First-principles data

[rev-vdW-DF2//r²SCAN+rVV10] bare ruthenium(0001), reaction Ru(tmm)(CO)3 → C7H5O3Ru* + H* (by C-H scission; Ru(tmm)(CO)3 = tricarbonyl(trimethylenemethane)ruthenium) at a full inhibitor layer of butyltrihydroxysilane (bound by Si(nBu)(OH)3 → SiC4H11O3* + ½ H2; 5.1 per nm²), less one molecule per cell,, 1.57 nm² periodic slab model (remark: not checked against measurements; the reference layer relaxed to a lower form): reaction energy from the separated reactants to the adsorbed products = 0.59 eV
[ωB97M-V//r²SCAN+rVV10] a-SiO2 with an OH site density of 4.1 sites/nm², reaction Ir(MeCp)(chd) → Ir(MeCp)* + chd (Ir(MeCp)(chd) = (1,3-cyclohexadiene)(methylcyclopentadienyl)iridium), 1.45 nm² periodic slab model (remark: not checked against measurements; one patch of a glass that a learned potential made; the slab has a lower form): reaction energy to the fully separated products, referenced to the separated reactants = 3.25 eV, energy of the separated products relative to the separated reactants, with surface annealing = 2.80 eV
[optB88-vdW//r²SCAN+rVV10] chlorinated (-111) surface of monoclinic HfO2 with terminal and bridging Cl coverages of 2.3 and 6.9 nm⁻², respectively, reaction Cl* + Hf(MeCp)2Me(OMe) → Me* + Hf(MeCp)2Cl(OMe) (Hf(MeCp)2Me(OMe) = methoxo(methyl)bis(methylcyclopentadienyl)hafnium), 1.31 nm² periodic slab model (remark: not checked against measurements; includes the strain of a crowded layer): reaction energy from the separated reactants to the adsorbed products = -0.72 eV, reaction energy to the fully separated products, referenced to the separated reactants = 0.11 eV, desorption energy of the gaseous by-product = 0.83 eV
[r²SCAN+rVV10] TiN(111) terminated by a full O overlayer where the next N plane would sit, with one H per three O, reaction Ru(acac)2(CO)2 → Ru(acac)2(CO)* + CO (Ru(acac)2(CO)2 = bis(acetylacetonato)dicarbonylruthenium), 1.62 nm² periodic slab model (remark: not checked against measurements): reaction energy from the separated reactants to the adsorbed products = -0.53 eV, reaction energy to the fully separated products, referenced to the separated reactants = -0.25 eV, desorption energy of the gaseous by-product = 0.28 eV
[r²SCAN+rVV10] native oxide of molybdenum, modeled as amorphous MoO3 with 4.1 OH per nm², reaction C5H5N* + H2O → C5H5NO + 2 H* at a full inhibitor layer of pyridine (bound by pyridine → C5H4N* + H*; 2.0 per nm²), 1.46 nm² periodic slab model (remark: this method missed its lab check on layers' densities and losses; one patch of a glass that a learned potential made): reaction energy to the fully separated products, referenced to the separated reactants = 0.94 eV, energy of the separated products relative to the separated reactants, with surface annealing = 0.76 eV
[r²SCAN+rVV10] bare copper(111), reaction Mn(iPr-amd)2 → Mn(iPr-amd)* + iPr-amd* (Mn(iPr-amd)2 = bis(N,N'-diisopropylacetamidinato)manganese), 1.48 nm² periodic slab model (remark: not checked against measurements): reaction energy from the separated reactants to the adsorbed products = -2.57 eV
[r²SCAN+rVV10] NH2/NH-terminated amorphous Si3N4 (4.3 NH2/nm², 4.3 NH/nm²), reaction [C7H5O2]* + MoO2Cl2 → Cl* + [C7H5O2]MoO2Cl at a full inhibitor layer of benzoic acid (bound by PhCOOH + NH2* → C7H5O2* + NH3; 4.3 per nm²), less one molecule per cell,, 1.16 nm² periodic slab model (remark: not checked against measurements; its edge-sharing tetrahedra may be unusually reactive; one patch of a glass that a learned potential made; the slab has a lower form): reaction energy from the separated reactants to the adsorbed products = 0.04 eV
[optB88-vdW//r²SCAN+rVV10] (110) face of tungsten with a half monolayer of atomic oxygen adsorbed in threefold hollow positions (2×1 periodicity), reaction MoO2Cl2 → MoO2Cl* + Cl*, 1.13 nm² periodic slab model (remark: not checked against measurements; a structure isn't fully relaxed; other bonds change too): annealed-surface reaction energy, separated reactants to adsorbed products = -2.37 eV